{"compound": "GaZn2AuCa", "space_group": "I4mm", "system": "constrained to the SrAuZn2Ga lattice", "method": "r2SCAN", "N(E) within ~0.2 eV of EF [states/eV per atom]": 0.447}
{"compound": "LaIrSi", "space_group": "P213", "system": "at 2 GPa", "method": "AM05", "N(E) within ~0.4 eV of EF [states/eV per atom]": 0.403}
{"compound": "GaMn3", "space_group": "P63/mmc", "system": "pressure: 6 GPa", "experiment": "GaMn3 (D022, I4/mmm) at ambient pressure: saturation moment per atom 0.26 μB", "method": "rSCAN", "remark": "not the ground state", "net magnetic moment μ [Bohr magnetons per atom]": 1.4}
{"compound": "Ga2SSe2", "space_group": "C2/m", "system": "on the lattice of Sc2SSe2", "method": "evGW@r2SCAN", "calculated lowest direct bandgap [eV]": 1.505}